First-principles data

Compound  Space group  System  Method  Calculated EP at the smallest direct gap [eV]
Ba8Mn13Pd3O40  P2/m  gap: HSE06, wavelength: 589, thickness: 500  r2SCAN+U  0.00
MnHfF6  Pmn21  gap: HSE06, wavelength: 589, thickness: 500  r2SCAN+U  0.01
NaScP2Se6  P-31c  gap: G0W0, wavelength: 365, thickness: 500  r2SCAN  0.00
Rb3Cu2Ti2Cl13  Pmm2  gap: HSE06, wavelength: 589, thickness: 500  r2SCAN+rVV10  0.01
Na2Mn3Cl8  R-3m  gap: HSE06, wavelength: 589, thickness: 500  r2SCAN+U+rVV10  0.00
Sr2MgP2  P21/c  gap: HSE06, wavelength: 589, thickness: 500  r2SCAN+rVV10  0.00
GeSeS  Pmm2  gap: HSE06, wavelength: 589, thickness: 500  r2SCAN+rVV10  0.00
MgIn2Se4  Fd-3m  gap: G0W0, wavelength: 480, thickness: 500  r2SCAN+rVV10  0.00
BPO4  P-43n  gap: G0W0, wavelength: 157, thickness: 500  r2SCAN  0.00
Ba2TiSi2O8  P4bm  gap: G0W0, wavelength: 589, thickness: 500  r2SCAN  0.08
Ba2NH  R-3m  gap: HSE06, wavelength: 589, thickness: 500  r2SCAN+rVV10  0.04
Li2C2O4  P-1  gap: HSE06, wavelength: 589, thickness: 500  r2SCAN  0.01